DFT results

compound & system & method & remark & isotropic Si-29 hyperfine coupling of the atom with the most spin (charge state 0) [MHz] \\
\hline
near-interface Si dangling bond (back bonds: 2 Si, 1 O) in SiO$_2$ on Si(001) & 1.3 Å from interface 1 on the Si side & HSE06 & one site in one model; this method missed its lab check & -437.6 \\